Calculated properties

orthorhombic BeZn<sub>2</sub>S<sub>2</sub>Te (010) surface in Imm2, slab thickness = 5.9 Å by r²SCAN -> mean nearest-neighbour distance 2.275 Å, separation of the film's two opposite outermost atomic planes 4.401 Å, minimum distance between any two atoms 2.129 Å
Gd2O3 in R-3c, (0001) surface, 5.0 Å film by PBEsol -> mean nearest-neighbour distance 2.130 Å, separation of the film's two opposite outermost atomic planes 3.816 Å, minimum distance between any two atoms 2.088 Å
monoclinic ordered In<sub>0.5</sub>Ga<sub>0.5</sub>Se in Cm, isolated sheet, 1-layer-thick film by PBE+D3(BJ) -> mean nearest-neighbour distance 2.514 Å, distance between the outermost atomic planes 5.156 Å, lattice parameter along the a axis 3.881 Å, length of lattice vector b 6.743 Å
clinopyroxene MgGeO<sub>3</sub> (001) surface, slab thickness = 7.6 Å by PBEsol -> mean nearest-neighbour distance 1.788 Å, separation of the film's two opposite outermost atomic planes 6.406 Å, minimum distance between any two atoms 1.683 Å
B2 ScCu in Pm-3m, (110) surface, 18.5 Å film by PBE -> mean nearest-neighbour distance 2.733 Å, separation of the film's two opposite outermost atomic planes 16.20 Å, minimum distance between any two atoms 2.672 Å
ScAlN2 in P3m1, (11-20) surface, 8.3 Å film by PBEsol -> mean nearest-neighbour distance 1.902 Å, separation of the film's two opposite outermost atomic planes 6.903 Å, minimum distance between any two atoms 1.811 Å
monoclinic InGaNSb in Cm, isolated sheet, 2-layer-thick film by rVV10 -> mean nearest-neighbour distance 2.227 Å, distance between the outermost atomic planes 15.74 Å, average layer spacing d<sub>avg</sub> 8.775 Å
hexagonal tungsten molybdenum nitride W<sub>2</sub>MoN<sub>3</sub> (11-20) surface in P-6m2, slab thickness = 8.5 Å by PBEsol -> mean nearest-neighbour distance 2.104 Å, separation of the film's two opposite outermost atomic planes 7.009 Å, minimum distance between any two atoms 2.044 Å
InBNP in P3m1, (11-20) surface, 6.8 Å film by PBE -> mean nearest-neighbour distance 1.756 Å, separation of the film's two opposite outermost atomic planes 5.241 Å, minimum distance between any two atoms 1.391 Å
Sb, (0001)-oriented slab, around 7 angstroms thick, outermost antimony swapped out for tin by PBEsol -> mean nearest-neighbour distance 2.865 Å, distance between the outermost atomic planes 5.203 Å, distance from a substituted site to the nearest host atom in the film 2.865 Å
orthorhombic Cu-Zn compound Cu<sub>2</sub>Zn (001) surface in Cmcm, slab thickness = 5.5 Å by PBEsol -> mean nearest-neighbour distance 2.517 Å, separation of the film's two opposite outermost atomic planes 3.741 Å, minimum distance between any two atoms 2.506 Å
Ge2SiN4 in P21/m, (010) surface, 7.6 Å film by PBEsol -> mean nearest-neighbour distance 1.752 Å, separation of the film's two opposite outermost atomic planes 6.707 Å, minimum distance between any two atoms 1.629 Å